Calculated properties

HSE06 ΔSCF on r2SCAN+rVV10 geometries gives an F atom (in C5HF6O2; bonded to C, and to Hf of the surface) of reacted hexafluoroacetylacetone (enol) (split into C5HF6O2 (on Hf and O) and H (on O)) on clean m-HfO2(001) (coverage 0.95 per nm²) (remark: not checked against measurements; the surface is metastable, as it has a lower form; other products may be lower) a core-level F 1s binding-energy shift (relative to F bonded to C in gaseous Hhfac, F-C 1.35 Å) of -1.29 eV.